DFT results

Q: What does HSE give for a (010)-oriented ZnSc<sub>6</sub>Se<sub>5</sub> surface in C2/m (5.7 Å thick film)?
A: The density of states within about 0.2 eV of the Fermi energy is 0.454 states/eV per atom.

Q: What does BEEF-vdW give for LaPuBr6 in P-3 (remark: doubtful: it includes the strain energy of another functional's geometry)?
A: The formation enthalpy is -1.99 eV per atom.

Task: estimate the r²SCAN result for orthorhombic LaYO3 in Pnma (remark: doubtful: it includes the strain energy of another functional's geometry).
Answer: formation enthalpy -3.83 eV per atom

Q: What does GGA-PBEsol give for neutral Va<sub>Rb</sub> (site 1 of 3) in BiRb<sub>3</sub>F<sub>6</sub> in R3 (30 atoms per supercell)?
A: The total magnetic moment per cell is 1 μB and the maximum spin magnetic moment on a single atom is 0.167 μB.

Task: estimate the r²SCAN result for Ca substituting for Y (site 1 of 2) in LaY2Sc3O9 in P1 (1 in 4).
Answer: energy of substitution 3.80 eV

Q: What does GGA-PBEsol give for Cu<sub>5</sub>Pd<sub>5</sub>B<sub>2</sub> in F-43m?
A: The formation enthalpy is -0.18 eV per atom.

Task: estimate the PBEsol+DMFT result for Ru substituting for Y in Y2C3N6 in C2/m (1 in 6).
Answer: largest persistent d-electron local moment in the paramagnet 0.885 μB and largest instantaneous d-electron local moment 1.447 μB

Task: estimate the GGA-PBEsol result for Cu<sub>5</sub>Ag in P4/mmm.
Answer: formation enthalpy 0.05 eV per atom

Q: What does optB88-vdW give for a (010)-oriented Pt<sub>4</sub>Ca<sub>3</sub>Si<sub>2</sub> surface in C2/m (4.2 Å thick film) (remark: doubtful: it includes the strain energy of another functional's geometry)?
A: The surface formation energy is 1.20 J m⁻².

Q: What does r²SCAN+rVV10 give for NiCo<sub>5</sub>Mn<sub>2</sub> in I4/mmm?
A: The density of states within about 0.4 eV of the Fermi energy is 0.835 states/eV per atom, the spin polarization near the Fermi level is -55.13 % and the maximum spin magnetic moment on a single atom is 3.492 μB.

Q: What does HSE give for a (101)-oriented Ga<sub>4</sub>V<sub>2</sub>Hf surface in I4/mmm (8.0 Å thick film)?
A: The work function Φ is 4.60 eV.

Task: estimate the r²SCAN result for neutral Pd<sub>Ca</sub> in InPd<sub>4</sub>Ca<sub>2</sub>Sb<sub>3</sub> in P-4m2 (30-atom cell, chemical potentials of the pure elements).
Answer: formation energy E<sub>f</sub> 3.10 eV

Task: estimate the PBE0 result for Br<sub>I</sub> (site 2 of 2) in GaNa<sub>2</sub>I<sub>3</sub> in Immm (1-in-27 replacement).
Answer: computed max. energy gap near E<sub>F</sub> 3.927 eV and computed HOMO-LUMO gap 3.927 eV

Task: estimate the GGA-PBEsol result for Ni<sub>3</sub>Sr<sub>2</sub> in P-3m1.
Answer: atomic volume 24.2 Å³/atom

Task: estimate the r²SCAN result for Pd<sub>Cu</sub> in CuPt<sub>7</sub> in Fm-3m (1-in-4 replacement) (remark: doubtful).
Answer: energy of substitution 0.63 eV

Task: estimate the r²SCAN result for neutral Va<sub>W</sub> in Al<sub>2</sub>WTi<sub>3</sub> in P4/mmm (24 atoms per supercell).
Answer: average outward movement of the atoms coordinating the defect site -0.027 Å and maximum atomic displacement in the host lattice 0.079 Å